Calculated properties

compound	space group	functional	remark	calculated blueshift of the absorption onset from the bandgap [eV]	absorption threshold for vertical transitions at α = 10 μm⁻¹ [eV]	direct contribution to the absorption coefficient at 589 nm [per μm]	photovoltaic efficiency limit of a 0.5 μm film from direct optical transitions [%]
Cs3KTl2H6	P-3m1	r2SCAN+rVV10 shifted to the HSE06 gap	-	0.53	2.85	0.00	8.2
KNa2MnBr6	P1	r2SCAN+U+rVV10 shifted to the HSE06 gap	-	0.03	1.69	9.8	27.7
Cs2MoC2O4S5	Pna21	r2SCAN shifted to the HSE06 gap	-	0.03	2.83	0.00	12.5
Tl3TmSb2Se6	C2/m	r2SCAN+rVV10 shifted to the HSE06 gap	4f levels left out	0.52	1.88	18	19.3
Ba4PtRe2O12	C2/m	r2SCAN shifted to the HSE06 gap	-	0.35	2.44	0.00	15.7
As2Se3 (arsenic selenide)	P-1	r2SCAN+rVV10 shifted to the HSE06 gap	-	0.38	2.64	0.00	13.7
Mg3PN	Pnma	r2SCAN shifted to the HSE06 gap	-	0.16	3.22	0.00	11.9
Li4Mn3SnO8	C2/m	r2SCAN+U shifted to the HSE06 gap	-	0.23	4.49	0.00	11.6